## Rb2AuI (Fm-3m), on the lattice of Cs2AuI
rSCAN results
theoretical smallest direct gap: 3.095 eV